## BaSrAs$_6$ (Cm)
r2SCAN+rVV10 results
electric field gradient (EFG) V$_{zz}$ at barium nuclei: 4.51 ×10²¹ V/m²
η$_Q$(Ba): 0.98
absolute value of eQV_zz/h at the barium nucleus: 25.7 MHz
highest Ba NQR frequency: 14.8 MHz
electric field gradient (EFG) V$_{zz}$ at strontium nuclei: 2.45 ×10²¹ V/m²
η$_Q$(Sr): 0.74